Simulation summary

Q: What does r2SCAN molecular dynamics give for one impact of a neutral 5 eV Cl atom on Br-terminated Si(100)-(2×1) (one Br per dimer atom) (impinging along the normal, aimed 0.1 Å from the highest Si, with the line 0.77 Å from an Br atom 2.1 Å over the top and 0.10 Å from an Si atom in the top level, surface at 0 K, depths below the host's highest atom (above it negative)) (remark: one trajectory, not a mean)?
A: The total kinetic energy of the slab atoms after 245.8 fs is 0.97 eV and the total kinetic energy of the slab atoms after 455.8 fs is 1.35 eV.

Task: estimate the r2SCAN molecular dynamics result for one impact of a neutral 15 eV Ar atom on reconstructed clean β-Si<sub>3</sub>N<sub>4</sub>(0001) (incident normally, aim point 0.1 Å from the uppermost atom, N, path passing top-level N at 0.10 Å and Si 0.6 Å below the top at 1.47 Å, slab at 0 K, depth is distance below the host's highest atom, negative above it) (remark: one trajectory, not a mean).
Answer: total kinetic energy of the slab atoms after 111.8 fs 4.72 eV, total kinetic energy of the slab atoms after 125.8 fs 4.16 eV, total kinetic energy of the slab atoms after 139.8 fs 4.20 eV, total kinetic energy of the slab atoms after 153.8 fs 3.82 eV and total kinetic energy of the slab atoms after 195.8 fs 3.02 eV

Q: What does r2SCAN molecular dynamics give for one impact of a neutral 75 eV Ar atom on uncovered Cu(111) substrate (perpendicular incidence, nominal impact point 0.1 Å from the midpoint of the top layer's widest interatomic gap, incidence axis 1.36 and 1.47 Å from Cu atoms in that layer, T<sub>s</sub> = 0 K, depth zero at the host's topmost atom and increasing into the bulk) (remark: one trajectory, not a mean)?
A: The total kinetic energy of the slab atoms after 345.6 fs is 11.00 eV and the total kinetic energy of the slab atoms after 387.5 fs is 10.62 eV.